Simulation summary

At the optB86b-vdW level, few-layer WS$_{2}$ (5 layers, stacking order AbA-BcB-AbA-CaC-AcA) (site letters run upward through the stack, cations lowercase and anions uppercase) (remark: not checked against measurements) shows a valence band maximum with respect to the top-surface vacuum level of -5.261 eV and an E$_{C}$ − E$_{vac}$,top of -4.184 eV.

At the rev-vdW-DF2 with spin-orbit coupling level, a 5-layer stack of WSe2 in AbA BcB AbA BcB CaC stacking (site letters run upward through the stack, cations lowercase and anions uppercase) (remark: not checked against measurements) shows a VBM energy at K with the top-side vacuum level set to zero of -5.085 eV, a layer-projected weight of the valence band maximum (VBM) on layer 1 from the bottom of 0.00 %, a layer-projected weight of the valence band maximum (VBM) on layer 2 from the bottom of 0.00 %, a layer-projected weight of the valence band maximum (VBM) on layer 3 from the bottom of 0.00 %, a layer-projected weight of the valence band maximum (VBM) on layer 4 from the bottom of 1 % and a layer-projected weight of the valence band maximum (VBM) on layer 5 from the bottom of 99 %.